DFT results

According to r²SCAN+rVV10, the etch step (*Ge)2(*GeH)GeF + HF(g) + NH3(g) → (*Ge)(*GeH)GeF2 + *GeH + NH3(g) (HF breaking the Ge-Ge back bond, with NH3 as the proton's relay) on Ge(100)-(2×1), with one H on each dimer atom (1.28 nm² cell) (remark: the saddle covers only a later part of the step) has a Ge-F distance at the transition state (a bond that the reaction forms) of 1.79 Å, a N-H distance at the transition state (a bond that the reaction forms) of 1.01 Å, a Ge-H distance at the transition state (a bond that the reaction forms) of 1.68 Å, a F-H distance at the transition state (a bond that the reaction breaks) of 4.56 Å, a N-H distance at the transition state (a bond that the reaction breaks) of 1.56 Å and a Ge-Ge distance at the transition state (a bond that the reaction breaks) of 3.34 Å.